Computed values

[r2SCAN+rVV10] F/Ir(100) with 10.2 F atoms nm⁻² adsorbed on the originally clean surface, removal of one surface atom as Ir(g), 1.18 nm² cell (remark: not checked against measurements; an upper bound): removal energy at the easiest site found, with any ligands taken from the surface = 7.72 eV
[DFT-HSE06] corundum (Al2O3), lanthanum incorporated on the aluminum sublattice complexed with zirconium incorporated on the aluminum sublattice, charge +2, spin 1/2, about C1 symmetry, nucleus: O with 4 Al at 1.85 to 1.97 Å, 2.58 Å from the atom with the most spin: isotropic part of the ¹⁷O hyperfine tensor = -3.51 MHz, axial component of the ¹⁷O hyperfine tensor, (A∥ − A_iso)/2 = -4.84 MHz, CQ(¹⁷O) = 2.14 MHz, nuclear quadrupole coupling asymmetry η = 0.54, integrated spin magnetization in the atom's Voronoi volume = 0.025 electrons, s-orbital spin population in the atom's PAW sphere = 0.001 electrons
[PW6B95-D3(BJ)//ωB97X-D3(BJ)] the gas-phase protolysis Ta(CH3)3Cl2 + PH3 → Ta(CH3)2(PH2)Cl2 + CH4 (remark: the same calculation in ωB97M-V missed its lab check on transition metals' reaction enthalpies): ΔH_rxn at 298 K = -50.2 kJ/mol
[HSE06-D3(BJ)//r2SCAN+rVV10] low quartz SiO2(10-10) with 7.6 vicinal silanols per square nanometre, etch step (*O)SiF3 + HF(g) + NH3(g) → *OH + NH3(g) + SiF4(g) (HF breaking the last Si-O back bond, with NH3 as the proton's relay; once the site has reacted with 2 HF), 1.31 nm² cell (remark: not checked against measurements): E_rxn (non-interacting products minus non-interacting reactants) = -0.07 eV, ΔEr for the most favorable site identified (isolated reactants → isolated products) = -0.24 eV, energy change on forming the adsorbed products from the separated reactants = -1.12 eV
[HSE06//r2SCAN+rVV10] silicon (111) surface, initially bare with a (2×2) adatom and rest-atom structure, with 5.2 × 10¹⁴ Br atoms/cm² adsorbed, reaction Br(g) → Br(surface), 1.53 nm² cell (remark: r2SCAN+rVV10 missed its lab check on metals; a rebuilt layer, which a real surface needn't reach): avg. reaction energy, zero to current coverage = -3.35 eV
[r2SCAN+rVV10] iPrOH adsorbed on bare bixbyite In2O3(111), coverage 0.56 per nm², intact: net QTAIM charge of the adsorbate = 0.02 e, adsorption-induced vacuum level shift = -0.46 eV
[a mean-field microkinetic model on r2SCAN+rVV10//rev-vdW-DF2 (worse than guessing on published processes)] thermal ALD of TaN on N-terminated ε-TaN(10-11) from Ta(CH3)3Cl2, then H2, then NH3, doses: 10 Pa for 2 s then 100 Pa for 10 s then 100 Pa for 10 s, with 5 s purges (remark: this model missed its lab check; the model lacks some of a nitride's states, so a lack of growth may be false; growth from the precursor alone may be false; the model has no sink for the precursor's carbon, so any that stays limits growth; no growth of TaN; that may be false, as this functional puts deposition too far uphill): net N deposition per ALD cycle at 100 °C = 0.033 atoms/nm², net Ta deposition per ALD cycle at 100 °C = 0.00 atoms/nm², net N deposition per ALD cycle at 200 °C = 0.013 atoms/nm², net Ta deposition per ALD cycle at 200 °C = 0.0075 atoms/nm²
[spin-polarized r2SCAN+rVV10 on geometries relaxed without spin] T-phase (P4mm) PbZr0.5Ti0.5O3 (001) layer between two grounded Pd (001) contacts, 16 cation planes thick, ending in (Zr,Ti)O2 below and PbO above, ordered alloy, fcc Pd strained to fit the film, single domain, at the bottom electrode (remark: the same calculation in r2SCAN+rVV10 missed its lab check; sensitive to the k-mesh; sensitive to spin; an interface reacted; includes any change in the interface's bonding): electron barrier change ΔΦn upon polarization switching (away from the electrode minus toward it) = 1.33 eV
[optB88-vdW//rev-vdW-DF2] POF3(ads) → PF2O(ads) + F(ads) on the Rh(100) surface (remark: the same calculation in rev-vdW-DF2 missed its lab check): forward activation barrier from the adsorbed reactant = 0.19 eV, ETS relative to the gas-phase reactant = -0.65 eV
[LAK on r2SCAN geometries] a-In-Ga-O (cation ratio In:Ga = 2:1), Ga atom (bonded to 5 O at 1.90 to 2.10 Å), defect-free, quenched sample 5 (remark: such values missed their lab check; a learned potential made the glass): quadrupole interaction constant C_Q of the ⁷¹Ga nucleus = 10.7 MHz
[r2SCAN ΔSCF on r2SCAN+rVV10 geometries] Si0.5Ge0.5(100)-(2×1) slab whose dimer atoms each carry one Cl, O atom (bonded to 2 Si of the surface; one of 2 alike) of reacted O2 (split into 2 × O (on Si)), coverage 0.82 per nm² (remark: one random arrangement of the alloy; other products may be lower): O 1s BE (vs. E_vac of the adsorbate-free surface, one-point calibration to experiment) = 537.16 eV
[r2SCAN+rVV10] one Mn atom on free-standing pristine monolayer 1H-WSe2, at 2% biaxial tension (remark: not checked against measurements; assumes that the spin changes freely): energy barrier for passing through the monolayer from the landing site = 1.05 eV, through-sheet diffusion barrier from the deepest site = 1.09 eV
[harmonic transition-state theory on optB88-vdW//rev-vdW-DF2] Si3H8* → SiH3SiH2SiH2* + H* step on Si-terminated NbSi2(10-12) at a N(CH3)2 precoverage of 3.9 nm⁻², 1.53 nm² cell (remark: the same calculation in rev-vdW-DF2 missed its lab check on clean surfaces' barriers; the surface itself rearranges; the layer rearranges into a higher form than its reference, and a lower one may exist; any barrier to entering the layer is left out): log10 of the reactive sticking coefficient at 300 °C, neglecting site blocking by the layer = -5.1
[DFT-r2SCAN] a-In-Zn-O (cation ratio In:Zn = 5:1), In atom (bonded to 6 O; to 5 O without the defect; 3.88 Å from the defect) at an O vacancy holding one H (charge +1; as H on metal; the missing O was bonded to 3 In and 1 Zn; nearest metals In at 1.8 Å, In at 2.0 Å, Zn at 2.2 Å, In at 2.4 Å and In at 3.4 Å) (remark: such values missed their lab check, which had only other elements; a learned potential made the glass; includes a lasting rearrangement of the glass): C_Q(¹¹⁵In) = -255 MHz, asymmetry parameter of the nuclear quadrupole interaction = 0.53
[DFT-r2SCAN] B at the Σ13(510)[001] symmetric tilt GB in bcc W, 1.3 solute atoms per nm² (remark: this method missed its lab check): ΔE_seg of the lowest-energy segregation site vs. the most stable bulk W site (negative = favourable) = -4.81 eV
[RPBE] InAs (F-43m, no. 216), in biaxial tension in (111), equal strains in the plane, free along its normal (remark: not checked against measurements): ideal biaxial strength (first maximum of the true stress) = 7.46 GPa, biaxial engineering strain at peak stress = 20 %